compound, symmetry, theory, result, experiment
tetragonal K₂Zn₇Sn₂As₈, #115, r2SCAN+rVV10, density 5.19 g/cm³; cohesive energy 2.69 eV/atom, -
CrNbO4, Cmmm, r2SCAN+U, density 5.33 g/cm³, -
orthorhombic CsRbC₂O₄, #62, r2SCAN+rVV10, density 3.78 g/cm³; energy above competing phases 34 meV/atom; cohesive energy 5.26 eV/atom, -
monoclinic Zr₈C₆Bi₅, #10, r²SCAN, density 8.19 g/cm³; energy above competing phases 66 meV/atom; cohesive energy 6.12 eV/atom, -
Gd2GeO5, P21/c, r²SCAN, density 7.10 g/cm³; energy above competing phases -5 meV/atom; cohesive energy 6.36 eV/atom, density = 7.07 g/cm³
orthorhombic BiMg₂O₂(AsO₄), #62, r²SCAN, density 5.46 g/cm³; energy above competing phases 8 meV/atom; cohesive energy 4.65 eV/atom, -
orthorhombic CsRbAg₂PdTe₃, #64, r2SCAN+rVV10, density 6.26 g/cm³; energy above competing phases 66 meV/atom; cohesive energy 3.10 eV/atom; states at Fermi level 0.39 per eV per atom, -
tetragonal K₄Li₂CaSiAs₄, #121, r2SCAN+rVV10, density 2.88 g/cm³; cohesive energy 2.92 eV/atom, -
ScH2I, P-3m1, r²SCAN, density 4.59 g/cm³; energy above competing phases 65 meV/atom; cohesive energy 3.31 eV/atom, -
Be3ScN3, P63/mmc, r²SCAN, density 3.33 g/cm³; energy above competing phases 87 meV/atom; cohesive energy 5.66 eV/atom, -
tetragonal LaAlBr₆, #91, r²SCAN, density 2.75 g/cm³; energy above competing phases 43 meV/atom; cohesive energy 3.69 eV/atom, -
trigonal ZrCu₂As₂, #164, r²SCAN, density 7.14 g/cm³; energy above competing phases -2 meV/atom; cohesive energy 4.42 eV/atom; states at Fermi level 0.12 per eV per atom, -
trigonal Dy₂O₃, #156, r²SCAN, density 9.19 g/cm³; energy above competing phases 78 meV/atom, Dy2O3 (Ia-3): density = 8.16 g/cm³
tetragonal CuInHfS₄, #91, r2SCAN+rVV10, density 5.66 g/cm³; energy above competing phases 15 meV/atom; cohesive energy 4.80 eV/atom, -
monoclinic Li₂ScHfN₃, #11, r²SCAN, density 6.42 g/cm³; cohesive energy 5.58 eV/atom, -
GaAlSi2Se2, R-3m, r2SCAN+rVV10, density 3.69 g/cm³; energy above competing phases 19 meV/atom; cohesive energy 4.14 eV/atom, -
rhombohedral CsBiTe₂, #166, r2SCAN+rVV10, density 6.14 g/cm³; energy above competing phases -25 meV/atom; cohesive energy 2.83 eV/atom, -
Ti7WSnO, C2221, r²SCAN, density 6.85 g/cm³; cohesive energy 5.36 eV/atom; states at Fermi level 0.812 per eV per atom, -
K7YIrTa7O24, P1, r2SCANh, density 7.28 g/cm³, -
orthorhombic ordered MgTe₀.₇₅S₀.₂₅, #25, r2SCAN+rVV10, density 3.51 g/cm³; energy above competing phases 44 meV/atom; cohesive energy 3.38 eV/atom, -
Ni6AuGe, P4/mmm, r²SCAN, density 11.05 g/cm³; energy above competing phases 83 meV/atom; cohesive energy 4.44 eV/atom; states at Fermi level 0.96 per eV per atom, -
cubic Ni₁₆AlSi₇O₃₂, #215, r2SCAN+U, density 5.29 g/cm³; energy above competing phases 11 meV/atom; states at Fermi level 0.20 per eV per atom, -
Os2Al2Si, I4/mmm, r²SCAN, density 11.58 g/cm³; cohesive energy 6.08 eV/atom; states at Fermi level 0.04 per eV per atom, -
cubic TaSi₄N₇, #216, r²SCAN, density 4.79 g/cm³; energy above competing phases 191 meV/atom; cohesive energy 6.09 eV/atom, -